Q: What does DFT (r2SCAN) give for IrCo2V (P4/mmm, no. 123)?
A: The theoretical band-gap energy is 0.0 eV.

Task: estimate the r2SCAN+U+rVV10 result for FeCsI3 (C2/c, no. 15).
Answer: mean atoms-in-molecules (AIM) basin volume for Cs 40.3 Å^3, mean atoms-in-molecules (AIM) basin volume for Fe 13.0 Å^3 and mean atoms-in-molecules (AIM) basin volume for I 46.6 Å^3

Q: What does hybrid DFT (HSE06) give for FeAgCsF6 (Pnma, no. 62)?
A: The magnitude of the largest Fe magnetic moment within atomic spheres is 4.09 Bohr magnetons, the magnitude of the largest Ag magnetic moment within atomic spheres is 0.62 Bohr magnetons and the magnitude of the largest F magnetic moment within atomic spheres is 0.20 Bohr magnetons.

Q: What does DFT (r2SCAN) give for InPd14Te (P4/mmm, no. 123)?
A: The average Bader charge of Pd is -0.10 e, the average Bader charge of In is 0.87 e and the average Bader charge of Te is 0.46 e.

Q: What does r2SCAN+rVV10 give for Sr5MnS6 (C2/m)?
A: The B0 is 57 GPa.

Q: What does DFT (r2SCAN) give for Mg4Sr (I4/m, no. 87)?
A: The L* (CIELAB colour) is 92, the CIELAB red-green coordinate a* is 0.00, the colour coordinate b* is 2 and the chroma C* is 2.

Task: estimate the r2SCAN+rVV10 result for C15H9F5N2O (P-1, no. 2).
Answer: E_f -0.3 eV per atom

Task: estimate the r2SCAN+rVV10 result for CoHo6Te2 (P-62m, no. 189).
Answer: non-4f contribution to the total magnetic moment 2.06 μB per formula unit, magnetisation excluding the 4f contribution 0.11 T and spin polarization P at EF (%, excl. 4f moments) -13

Q: What does r2SCAN+rVV10 give for Nb3PoAt7 (P3m1, no. 156)?
A: The atomic volume is 35 A^3/atom.

Q: What does DFT (r2SCAN) give for Cu2NiCo (R3m, no. 160)?
A: The resistivity × MFP, worst axis is 12.3 ×10⁻¹⁶ Ω m² and the degree of spin polarization of the current is 55 %.

Task: estimate the r2SCAN+rVV10 result for In5AtBr4 (C2/m, no. 12).
Answer: atomic volume 34 A^3/atom

Task: estimate the DFT (r2SCAN) result for Sn2PdTi8 (C2/m, no. 12).
Answer: magnetic moment 0.0 μB/atom

Task: estimate the r2SCAN+U result for Pu4YO10 (I4/m, no. 87).
Answer: electronic density of states at the Fermi level N(EF) 0.26 per eV per atom

Q: What does DFT (r2SCAN) give for RhIrPt2 (R3m)?
A: The plasma frequency ωp is 7.41 eV, the rms band velocity at the Fermi level is 4.68 ×10⁵ m/s, the bulk resistivity × electron mean free path is 4.57 ×10⁻¹⁶ Ω m², the lowest plasma frequency ωp is 6.29 eV, the largest intraband plasma frequency is 7.91 eV and the best-axis ρλ is 4.06 ×10⁻¹⁶ Ω m².

Task: estimate the r2SCAN+rVV10 result for Ba6PSe2Cl3 (C2/m, no. 12).
Answer: average Bader charge of Ba 1.31 e, average Bader charge of P -1.98 e, average Bader charge of Se -1.52 e and average Bader charge of Cl -0.94 e

Q: What does DFT (r2SCAN) give for GaCo2Er6 (Immm, no. 71)?
A: The Er 5d PDOS per atom integrated over occupied states is 2.1, the barycentre of the filled part of the Er 5d band referenced to the Fermi energy is -1.61 eV, the Co 3d PDOS per atom integrated over occupied states is 7.9, the barycentre of the filled part of the Co 3d band referenced to the Fermi energy is -1.79 eV, the Ga 4s PDOS per atom integrated over occupied states is 1.2 and the barycentre of the filled part of the Ga 4s band referenced to the Fermi energy is -6.23 eV.